DFT results

Na₃AsS₄ [#31] was studied in GGA-PBEsol, where its median energy of the optical transitions equals 6.239 eV.
The (101̄1) face of Nb₂Mo₃ [#166] (film thickness 11.2 Å) was studied in r2SCAN meta-GGA, where its surface energy equals 3.18 J/m².
Within HSE06 hybrid DFT, the (010) face of LuSeO₃F [#11] (film thickness 6.9 Å) is found to have an electron affinity of 1.73 eV.
The V_O (q = 0) defect (site 4 of 4) in MgZrTa₂O₈ [#3] (24-atom supercell, elemental reference states) was studied in MACE-MPA-0+D3(BJ) (machine-learned potential), where its formation energy equals 6.24 eV.
Within PET-OMat-S (machine-learned potential), the Vac_Fe (q = 0) defect (8-fold site) in VFe₄Al₃ [#123] (32-atom supercell, elemental reference states) is found to have a formation energy of 0.88 eV.
The (010) face of Sr₂CeO₄ [#55] (film thickness 5.1 Å) was studied in r2SCAN meta-GGA, where its ionization energy equals 4.34 eV.
Within HSEsol, Mg2ZnCdS3Se [P4/mmm] is found to have a calculated band gap of 0.00 eV.
Zr4Au4Al3Ga [P-43m] was studied in r2SCAN+D3(BJ)-ATM (remark: doubtful), where its static dielectric constant equals 22.6.
Within r2SCAN meta-GGA, the Ni_W defect in α-WO₃ [#130] (dopant: Ni, 12.5%) is found to have a lattice constant a of 5.427 Å, a lattice constant c of 7.432 Å and a change in volume per atom of 1.078 %.
Within AM05, the Cd_Fe defect in fcc Fe (substitution level 1/27) is found to have a density of states within about 0.4 eV of the Fermi level of 1.220 states/eV per atom, a spin polarisation near the Fermi level of -57.54 %, a net spin moment of the cell of 67.82 μB and a largest spin moment on one atom of 2.632 μB.
Within r2SCAN-L, NiCu₂Si [#119] is found to have a density of states within about 0.4 eV of the Fermi level of 0.428 states/eV per atom.
Within SevenNet-0 (machine-learned potential), the Hᵢ (q = 0) defect in Pb₈S₅Se₃ [#2] (32-atom supercell, elemental reference states) is found to have a formation energy of 0.36 eV.